Formula; Functional; me* [mₑ]
α-germanium selenide; rev-vdW-DF2; 0.23